First-principles data

We ran r2SCAN on CrTa3W4 (space group #123) and found that its nearest neighbours (W–Cr) is 2.67 Å and its nearest neighbours (Ta–W) is 2.76 Å. When Al4Ir2Y (space group #62) is calculated with r2SCAN, the volume is 17.1 Å³/atom.